Simulation summary

* Yb3Pd4 (R-3), neutral Pd vacancy (site 1 of 3), 28-atom cell: SCAN+rVV10 density of states within about 0.4 eV of the Fermi level 0.367 states/eV per atom
* BiNiLaBaO6 (Cm, No. 8), Ge_{Bi}, 1 in 4: r²SCAN (remark: doubtful) lattice constant a 9.879 Å, lattice constant b 5.725 Å, lattice constant c 5.753 Å, mean distance from the doped site to its 6 nearest neighbours 1.928 Å, change in volume per atom -3.259 %
* RbK2H2F (I4/mmm): r²SCAN volume 22.3 Å³ per atom
* BiMgS2Br, (100) surface slab, about 13 Å thick (on the ordered crystal's own axes), with La for the outermost Bi: r²SCAN electron affinity 1.88 eV
* NpNaCO5 (Pmn2_1, No. 31): PBEsol+U theoretical gap between filled and empty levels 3.790 eV
* Zn2AuZr, (110) surface slab, about 9 Å thick, with Ga for the outermost Zn: PBEsol density of states within about 0.2 eV of the Fermi level 0.546 states/eV per atom
* Hf5N4 (I4/m, No. 87): HSE06 (remark: doubtful: it includes the strain energy of another functional's geometry) formation energy -1.59 eV per atom
* RuSrGe3(100) (I4mm, No. 107), 11.1 Å film: r²SCAN+SOC density of states within about 0.2 eV of the Fermi level 0.542 states/eV per atom
* VNi2Si3 (P-4m2), neutral Si-on-V antisite, 24-atom cell, from the pure elements: OFR2 (remark: doubtful: it includes the strain energy of another functional's geometry) formation energy 0.08 eV
* Ni2Y2Te (P-6m2, No. 187): PBEsol (remark: without LO-TO splitting) highest zone-center phonon frequency 260 cm⁻¹
* Ru4Pd4Sb3As (P-43m): MS-B86bl volume 17.7 Å³ per atom
* HfVO4 (Pmmm): r²SCAN net magnetic moment 0.17 μB per atom
* ZrPd3Ge2 (Pmc21), Na substituting for Zr, 1 in 4: HSE06 density of states within about 0.4 eV of the Fermi level 0.308 states/eV per atom
* NpNa3O4 (Fmmm, No. 69), F_{O} (site 2 of 3), 1 in 16: SevenNet-l3i5 (machine-learned potential) substitution energy -0.61 eV
* Hg3Se2Te (Pmm2, No. 25): PBE0-1/3 theoretical widest gap near the Fermi level 0.834 eV, theoretical gap between filled and empty levels 0.834 eV
* BiTe2Br4 (P-1, No. 2), free-standing 2D crystal, 2 layers: r²SCAN+rVV10 cleavage energy 0.30 J/m²